Calculated properties

Task: estimate the optB88-vdW//rev-vdW-DF2 result for the reaction CH3CH2CH3* → CH3CH2CH2* + H* on Al/Cu-terminated θ-CuAl2(101) (remark: not checked against measurements).
Answer: ΔE$_{r}$ (each adsorbed species calculated separately) 0.20 eV

Q: What does RPBE//r2SCAN+rVV10 give for the etch step (*Ge)(*Si)(*SiH)GeH + H(g) → (*Ge)(*Si)GeH2 + *SiH• (H• breaking the Ge-Si dimer bond, from the Ge side) on dimerized Si$_{0.5}$Ge$_{0.5}$(100)-(2×1) with all dimer atoms singly capped by hydrogen (at a site with one Ge that starts bonded to H at 1.54, Si at 2.40, Si at 2.46 and Ge at 2.44 Å, whose 2.46 Å bond breaks, 1.22 nm² cell) (remark: not checked against measurements; one random arrangement of the alloy)?
A: The product energy minus the sum of the isolated reactant energies is -1.02 eV.